Simulation summary

monoclinic ordered Ge0.5Si0.5O2 (space group C2/m, #12), at 1.5 GPa / DFT (PBEsol) / electron effective mass 0.36 m_0
zinc-blende InP, +1% uniaxial strain along [111] / RPBE / electron effective mass 0.04 m_0 [experiment: unstrained InP (F-43m): electron mass 0.077 m_e (conductivity)]
rhombohedral NbLi2AsO6 (space group R3, #146) / DFT (PBE) / electron effective mass 1.08 m_0
Sn4S7Se (space group R3m), +0.75% uniaxial strain along [1-100] / DFT (PBE) / electron effective mass 0.43 m_0
CdHgPBr (space group Pmm2), at 6 GPa / DFT (PBEsol) / electron effective mass 0.17 m_0
tetragonal Ca5OS4 (space group I4/mmm, #139) / DFT (LDA) / electron effective mass 0.41 m_0
AlSe, ultrathin sheet, +1.5% uniaxial strain along a shortest lattice vector / DFT (r2SCAN) / electron effective mass 0.34 m_0
orthorhombic Ge2SiN4 (space group Imma, #74) / DFT (PBEsol) / electron effective mass 0.39 m_0
CsRbLi4Cl6 (space group C2/m) / DFT (PBE) / electron effective mass 0.44 m_0
Mg2Cd4S3Se3 (space group P3m1), at 8 GPa / DFT (LDA) / electron effective mass 0.14 m_0
trigonal ordered CuAl0.5Ga0.5O2 (space group P-3m1, #164) / DFT (PBEsol) / electron effective mass 0.54 m_0
monoclinic ordered Hf0.5Ti0.5I4 (space group P2, #3), -1% uniaxial strain along [100] / DFT (PBE) (remark: doubtful) / electron effective mass 2.32 m_0
MgZn2O3 (space group P3m1) / GLLB-SC / electron effective mass 0.32 m_0
PbO (space group Cmc21), on the lattice of SnO / rev-vdW-DF2 / electron effective mass 0.28 m_0
rhombohedral HfZnP2 (space group R3m, #160) / DFT (PBE) / electron effective mass 0.86 m_0
triclinic ordered YGaAl0.5In0.5N3 (space group P1, #1), +0.75% uniaxial strain along [001] / DFT (LDA) / electron effective mass 0.38 m_0
orthorhombic ordered Mg0.2Cd0.4Zn0.4Te (space group Imm2, #44), -2% biaxial strain in the (001) plane / DFT (LDA) / electron effective mass 0.09 m_0
monoclinic ordered Sn1.5Ge0.5SiN4 (space group C2, #5), +0.8% uniaxial strain along [010] / WC / electron effective mass 0.19 m_0
orthorhombic ordered CdS0.75Te0.25 (space group Amm2, #38), +2% biaxial strain in the (010) plane / DFT (PBE) (remark: doubtful: the gap is so narrow that the bands may be inverted) / electron effective mass 0.08 m_0
MoSTe (space group R3m), at 2 GPa / PBE+D3(BJ) (remark: doubtful: the gap is so narrow that the bands may be inverted) / electron effective mass 0.54 m_0
SrZnSeTe (space group R3m) / DFT (PBEsol) / electron effective mass 0.28 m_0
Ge2In2O5 (space group P-3m1) / r²SCAN+rVV10 / electron effective mass 0.20 m_0
monoclinic ordered WS0.25Se1.75 (space group Pm, #6), -1% biaxial strain in the (001) plane / GFN1-xTB (tight binding) (remark: doubtful) / electron effective mass 0.52 m_0
hexagonal SiC (space group P63/mmc, #194), on the lattice of GeC / DFT (r2SCAN) / electron effective mass 0.17 m_0 [experiment: unstrained SiC (phase not stated): electron mass 0.6 m_e (mean value)]
monoclinic Ga4ScYN6 (space group Cm, #8), +1.6% biaxial strain in the (100) plane, other dimensions held / DFT (LDA) / electron effective mass 0.40 m_0
triclinic WInAl5O12 (space group P1, #1) / DFT (PBEsol) / electron effective mass 2.82 m_0
monoclinic ordered YSc0.5In0.5N2 (space group C2/m, #12) / PW91 / electron effective mass 0.39 m_0
orthorhombic ordered Mo0.25W0.75S2 (space group Imm2, #44), +1.6% biaxial strain in the (001) plane, other dimensions held / GFN1-xTB (tight binding) / electron effective mass 0.77 m_0
Bi2S3, ultrathin sheet, +2% biaxial strain in its plane / DFT (r2SCAN) / electron effective mass 0.22 m_0
orthorhombic W2TeO9 (space group Cmmm, #65) / SCAN (remark: doubtful) / electron effective mass 0.26 m_0
tetragonal WMgCd2O6 (space group I4/m, #87), on the lattice of Sr2MgWO6 / DFT (r2SCAN) / electron effective mass 0.32 m_0
Ga2Al3N5 (space group R3m), +4.5% shear strain between [11-20] and [1-100] / DFT (PBEsol) / electron effective mass 0.24 m_0